Calculated properties

HSE06 hybrid DFT run on A-lanthanum oxide, Co_La defect, charge -2, spin 1, about C1 symmetry, nucleus: La with 7 O at 2.38 to 2.76 Å, 4.78 Å from the atom with the most spin finished: net spin within the atom's Voronoi cell = 0.002 electrons, d-orbital spin population in the atom's PAW sphere = 0.001 electrons, atomic f spin population ρ_f (PAW sphere) = 0.001 electrons
rev-vdW-DF2//r2SCAN+rVV10 run on F/GaAs(110) with 13.3 F atoms nm⁻² adsorbed on the originally clean surface, reaction F(g) → F(surface), cell area 1.35 nm² (remark: r2SCAN+rVV10 missed its lab check on metals; a rebuilt layer, which a real surface needn't reach) finished: ΔE_r averaged over coverage from 0 to this value = -4.47 eV
r2SCAN+rVV10 on rev-vdW-DF2 geometries run on (110) face of bare tantalum, ordered monolayer of the carboxylic acid C7HF5O2 (R-COOH → RCOO* + ½ H2, R = pentafluorophenyl), molecules packed at 3.72 per nm², 2 to a cell (remark: not checked against measurements) finished: Φ_bare = 5.01 eV
RPBE//r2SCAN+rVV10 run on otherwise clean InAs(111)B-2×2, reaction Cl* → Cl(g) (desorption of a radical) at a surface As adatom, with a bare neighbouring As atom, 1.92 nm² surface cell (remark: not checked against measurements) finished: desorption energy (E_des) = 1.44 eV
PBEsol on HSE06 geometries run on antiferrodistortive strontium titanate, Ni_Ti defect, charge -1, spin 1/2, about C1 symmetry, nucleus: Ti with 6 O at 1.89 to 2.04 Å, 3.89 Å from the atom with the most spin (remark: hardly checked against measurements for such a metal; some of the distortion may be the host's own) finished: A_iso(⁴⁷Ti) = -1.64 MHz, dipolar hyperfine constant T for ⁴⁷Ti (A∥ = a_iso + 2T) = -0.17 MHz
GGA-PBEsol run on bare Cu(111), band of the S-C stretch of CH2 bonded to C and S (one mode per cell) at the reacting site after the step EtSH → SEt* + H* (EtSH dissociates at a bond to H), 0.9 nm² cell (remark: such values missed their lab check in r2SCAN+rVV10; the product may have lower forms) finished: ν̃_harm = 604 1/cm
a mean-field microkinetic model on rev-vdW-DF2 (worse than guessing on published processes) run on HfN film grown by thermal ALD from sequential HfF₄ and (CH₃)₂NNH₂ exposures, in that order, on Hf/N-terminated HfN(100), doses: 10 Pa for 2 s then 100 Pa for 10 s, with 5 s purges (remark: this model missed its lab check; the model lacks some of a nitride's states, so a lack of growth may be false; no growth of HfN; that may be false, as this functional puts deposition too far uphill) finished: net Hf loading per cycle at T = 300 °C = 0.00 atoms/nm², net N loading per cycle at T = 300 °C = 0.00 atoms/nm², net Hf loading per cycle at T = 400 °C = 0.00 atoms/nm², net N loading per cycle at T = 400 °C = 0.00 atoms/nm²
PBE0-D3(BJ)/SMD//B3LYP-D4 run on cleavage of the Ti–O bond by HCl in water for the Ti(OH)₂F-OTi(OH)₃ cluster model of TiO₂, explicit solvation by 3 further H2O, 1 mol/L etchant with its constituents already together, a pathway other than the lowest identified, initiated by coordination of the new group to the metal (remark: this method missed its lab check; the metal has fewer neighbors than in many solids, so may react far more easily than its film; the metal may hold too few waters; ωB97M-V's barriers on metals are below measured ones; forms with a further bridge, which can be much lower, were left out) finished: effective activation Gibbs energy at 25 °C (maximum rise above the lowest preceding minimum, reactants included) = 50.1 kJ mol⁻¹
LAK on r2SCAN geometries run on InGaZnO₄ quenched into the amorphous state at 3 K ps⁻¹, Ga atom (bonded to 4 O; 3.38 Å from the defect) at an O vacancy holding one H (charge +1; as H on metal; the missing O was bonded to 1 In, 1 Ga and 1 Zn; nearest metals Ga at 1.9 Å, Zn at 1.9 Å, In at 2.2 Å, Ga at 3.5 Å and Ga at 3.5 Å) (remark: such values missed their lab check; a learned potential made the glass) finished: nuclear quadrupole coupling constant C_Q of ⁷¹Ga = 18.4 MHz
PBEsol ΔSCF on r2SCAN+rVV10 geometries run on surface-fluorinated monoclinic HfO₂(001) bearing 7.6 bridging fluorine atoms per square nanometer, surface Hf atom (bonded to 4 O and 2 F, and to N of the adsorbate; 1.0 Å below the adsorbate-free surface's top heavy atom) beside intact adsorbed N2H4, 0.95 nm⁻² coverage (remark: its lab check passed, but had no case like this; one of several forms of this termination; the surface is metastable, as it has a lower form; its calibration, in a metal, may not carry over; less sure for a transition metal in a compound) finished: Hf 4f7/2 core ionization energy (relative to the vacuum level of the surface with no adsorbate, calibrated using one experimental peak) = 22.27 eV
HSE06 + a hydrogenic model with r2SCAN's band mass run on MgZnSe2 [P-4m2], I on Se's site, an ordered alloy (remark: the host's gap may be too narrow; this method missed its lab check) finished: (+/0) charge transition level above the VBM = 2.90 eV, (+/0) charge transition level below the CBM = 0.04 eV
transition-state theory on r2SCAN+rVV10 run on individual Sn atom on an uncovered GaN(101̄0) substrate (remark: this method missed its lab check on barriers) finished: hopping rate per path in the easiest direction at 25 °C = 200000 s⁻¹, hopping rate per path in the easiest direction at 100 °C = 5.2e+06 s⁻¹, hopping rate per path in the easiest direction at 250 °C = 2.2e+08 s⁻¹, hopping rate per path in the easiest direction at 400 °C = 1.7e+09 s⁻¹